When monoclinic Sc5S7 [C2/m] is calculated with r²SCAN, the 300 K resistivity of 8-nm-wide square nanowires from r2SCAN, corrected for spin-orbit interaction where applicable is 57.6 μΩ·cm, the τ_Drude (300 K, r2SCAN, SOC-corrected where applicable) is 14.2 fs, the phonon-limited resistivity at 77 K from the Ziman formula (r2SCAN, including any spin-orbit correction) is 8.25 μΩ·cm, the r²SCAN intraband plasma frequency with spin-orbit coupling correction, if any is 2.05 eV, the relative temperature coefficient of the electron-phonon resistivity, d(ln ρ)/dT, at 300 K is 0.395 % per K and the ρ_max/ρ_min over directions (r2SCAN, SOC-corrected where applicable) is 10.34.

We ran r²SCAN on CaRuSi2 [P21/m] and found that its 300 K resistivity of 8-nm-wide square nanowires from r2SCAN, corrected for spin-orbit interaction where applicable is 37.0 μΩ·cm, its τ_Drude (300 K, r2SCAN, SOC-corrected where applicable) is 12.2 fs, its phonon-limited resistivity at 77 K from the Ziman formula (r2SCAN, including any spin-orbit correction) is 3.52 μΩ·cm, its r²SCAN intraband plasma frequency with spin-orbit coupling correction, if any is 3.86 eV, its d ln ρe-ph/dT at T = 300 K (r2SCAN, SOC-corrected where applicable) is 0.385 % per K and its ρ_max/ρ_min over crystal directions is 2.03.

When rhombohedral Ca2Al3Ge [R-3m] is calculated with r²SCAN, the 300 K resistivity of 8-nm-wide square nanowires from r2SCAN, corrected for spin-orbit interaction where applicable is 30.4 μΩ·cm, the τ_Drude (300 K, r2SCAN, SOC-corrected where applicable) is 10.5 fs, the phonon-limited resistivity at 77 K from the Ziman formula (r2SCAN, including any spin-orbit correction) is 2.37 μΩ·cm, the r²SCAN intraband plasma frequency with spin-orbit coupling correction, if any is 4.92 eV, the d ln ρe-ph/dT at T = 300 K (r2SCAN, SOC-corrected where applicable) is 0.379 % per K and the ρ_max/ρ_min over directions (r2SCAN, SOC-corrected where applicable) is 1.21.

When Ca2Pd2Ag [Immm] is calculated with r²SCAN, the 300 K resistivity of 8-nm-wide square nanowires from r2SCAN, corrected for spin-orbit interaction where applicable is 22.2 μΩ·cm, the τ_Drude (300 K, r2SCAN, SOC-corrected where applicable) is 29.7 fs, the phonon-limited resistivity at 77 K from the Ziman formula (r2SCAN, including any spin-orbit correction) is 1.43 μΩ·cm, the r²SCAN intraband plasma frequency with spin-orbit coupling correction, if any is 4.80 eV, the d ln ρe-ph/dT at T = 300 K (r2SCAN, SOC-corrected where applicable) is 0.347 % per K and the ρ_max/ρ_min over directions (r2SCAN, SOC-corrected where applicable) is 1.65.

We ran r²SCAN on MgSc2S3 [I4/mmm] (spin-orbit: if heavy) and found that its 300 K resistivity of 8-nm-wide square nanowires from r2SCAN, corrected for spin-orbit interaction where applicable is 40.7 μΩ·cm.

We ran r²SCAN on Y4P3 [R-3m] and found that its 300 K resistivity of 8-nm-wide square nanowires from r2SCAN, corrected for spin-orbit interaction where applicable is 50.9 μΩ·cm, its τ_Drude (300 K, r2SCAN, SOC-corrected where applicable) is 26.6 fs, its phonon-limited resistivity at 77 K from the Ziman formula (r2SCAN, including any spin-orbit correction) is 4.42 μΩ·cm, its intraband plasma energy at the r2SCAN level is 2.45 eV, its d ln ρe-ph/dT at T = 300 K (r2SCAN, SOC-corrected where applicable) is 0.372 % per K and its ρ_max/ρ_min over directions (r2SCAN, SOC-corrected where applicable) is 6.60.

We ran r²SCAN on tetragonal CaCu4P2 [P4_2/mnm] and found that its 300 K resistivity of 8-nm-wide square nanowires from r2SCAN, corrected for spin-orbit interaction where applicable is 20.3 μΩ·cm, its τ_Drude (300 K, r2SCAN, SOC-corrected where applicable) is 30.2 fs, its phonon-limited resistivity at 77 K from the Ziman formula (r2SCAN, including any spin-orbit correction) is 2.16 μΩ·cm, its r²SCAN intraband plasma frequency with spin-orbit coupling correction, if any is 3.10 eV, its d ln ρe-ph/dT at T = 300 K (r2SCAN, SOC-corrected where applicable) is 0.382 % per K and its ρ_max/ρ_min over directions (r2SCAN, SOC-corrected where applicable) is 2.36.

When tetragonal ZrNbSi [I4/mmm] (spin-orbit: if heavy) is calculated with r²SCAN, the 300 K resistivity of 8-nm-wide square nanowires from r2SCAN, corrected for spin-orbit interaction where applicable is 33.1 μΩ·cm.

We ran r²SCAN on orthorhombic YSc2S4 [Cmmm] (spin-orbit: if heavy) and found that its 300 K resistivity of 8-nm-wide square nanowires from r2SCAN, corrected for spin-orbit interaction where applicable is 46.6 μΩ·cm.

When Ti3Nb2Mo [P21/m] is calculated with r²SCAN, the 300 K resistivity of 8-nm-wide square nanowires from r2SCAN, corrected for spin-orbit interaction where applicable is 62.7 μΩ·cm, the τ_Drude (300 K, r2SCAN, SOC-corrected where applicable) is 5.2 fs, the phonon-limited resistivity at 77 K from the Ziman formula (r2SCAN, including any spin-orbit correction) is 11.41 μΩ·cm, the intraband plasma energy at the r2SCAN level is 3.59 eV, the d ln ρe-ph/dT at T = 300 K (r2SCAN, SOC-corrected where applicable) is 0.361 % per K and the ρ_max/ρ_min over directions (r2SCAN, SOC-corrected where applicable) is 1.75.

We ran r²SCAN on Y3Si2 [P4/mbm] and found that its 300 K resistivity of 8-nm-wide square nanowires from r2SCAN, corrected for spin-orbit interaction where applicable is 110.2 μΩ·cm, its τ_Drude (300 K, r2SCAN, SOC-corrected where applicable) is 6.9 fs, its phonon-limited resistivity at 77 K from the Ziman formula (r2SCAN, including any spin-orbit correction) is 13.73 μΩ·cm, its r²SCAN intraband plasma frequency with spin-orbit coupling correction, if any is 2.74 eV, its d ln ρe-ph/dT at T = 300 K (r2SCAN, SOC-corrected where applicable) is 0.371 % per K and its ρ_max/ρ_min over crystal directions is 1.28.

We ran r²SCAN on Ca2Pd6As5 [I4/mmm] and found that its 300 K resistivity of 8-nm-wide square nanowires from r2SCAN, corrected for spin-orbit interaction where applicable is 59.1 μΩ·cm, its τ_Drude (300 K, r2SCAN, SOC-corrected where applicable) is 5.4 fs, its phonon-limited resistivity at 77 K from the Ziman formula (r2SCAN, including any spin-orbit correction) is 9.95 μΩ·cm, its r²SCAN intraband plasma frequency with spin-orbit coupling correction, if any is 4.42 eV, its d ln ρe-ph/dT at T = 300 K (r2SCAN, SOC-corrected where applicable) is 0.344 % per K and its ρ_max/ρ_min over directions (r2SCAN, SOC-corrected where applicable) is 1.02.

When tetragonal CaY2O2 [I4/mmm] is calculated with r²SCAN, the 300 K resistivity of 8-nm-wide square nanowires from r2SCAN, corrected for spin-orbit interaction where applicable is 27.1 μΩ·cm, the τ_Drude (300 K, r2SCAN, SOC-corrected where applicable) is 29.1 fs, the phonon-limited resistivity at 77 K from the Ziman formula (r2SCAN, including any spin-orbit correction) is 2.73 μΩ·cm, the r²SCAN intraband plasma frequency with spin-orbit coupling correction, if any is 3.12 eV, the relative temperature coefficient of the electron-phonon resistivity, d(ln ρ)/dT, at 300 K is 0.381 % per K and the ρ_max/ρ_min over directions (r2SCAN, SOC-corrected where applicable) is 23.68.

When tetragonal PrCoBN [P4/nmm] is calculated with r²SCAN, the 300 K resistivity of 8-nm-wide square nanowires from r2SCAN, corrected for spin-orbit interaction where applicable is 67.4 μΩ·cm, the τ_Drude (300 K, r2SCAN, SOC-corrected where applicable) is 19.0 fs, the phonon-limited resistivity at 77 K from the Ziman formula (r2SCAN, including any spin-orbit correction) is 3.38 μΩ·cm, the r²SCAN intraband plasma frequency with spin-orbit coupling correction, if any is 2.81 eV, the d ln ρe-ph/dT at T = 300 K (r2SCAN, SOC-corrected where applicable) is 0.438 % per K and the ρ_max/ρ_min over directions (r2SCAN, SOC-corrected where applicable) is 1.06.

We ran r²SCAN on B2 ScCd [Pm-3m] and found that its 300 K resistivity of 8-nm-wide square nanowires from r2SCAN, corrected for spin-orbit interaction where applicable is 27.9 μΩ·cm, its τ_Drude (300 K, r2SCAN, SOC-corrected where applicable) is 13.8 fs, its phonon-limited resistivity at 77 K from the Ziman formula (r2SCAN, including any spin-orbit correction) is 3.28 μΩ·cm, its r²SCAN intraband plasma frequency with spin-orbit coupling correction, if any is 4.40 eV, its relative temperature coefficient of the electron-phonon resistivity, d(ln ρ)/dT, at 300 K is 0.355 % per K and its ρ_max/ρ_min over directions (r2SCAN, SOC-corrected where applicable) is 1.00.

When orthorhombic RhAs [Pnma] is calculated with r²SCAN, the 300 K resistivity of 8-nm-wide square nanowires from r2SCAN, corrected for spin-orbit interaction where applicable is 57.6 μΩ·cm, the τ_Drude (300 K, r2SCAN, SOC-corrected where applicable) is 9.0 fs, the phonon-limited electrical resistivity at 77 K from the Ziman formula is 9.06 μΩ·cm, the r²SCAN intraband plasma frequency with spin-orbit coupling correction, if any is 3.17 eV, the d ln ρe-ph/dT at T = 300 K (r2SCAN, SOC-corrected where applicable) is 0.357 % per K and the ρ_max/ρ_min over directions (r2SCAN, SOC-corrected where applicable) is 2.35.